compound; space group; system; functional; remark; result
pyrochlore Sc2Si2O7; -; at 2 GPa; PET-OMAD-S+D3(BJ) (machine-learned potential); without LO-TO splitting; highest phonon wavenumber at q = 0 (without LO–TO splitting) 876 cm^-1
InGaTe2; P3m1; -2.4% biaxial strain in the (0001) plane; rVV10; -; "ΔE vs. the undeformed cell 7.925 meV atom⁻¹; half-trace of the in-plane stress tensor (compression negative) -1.578 GPa"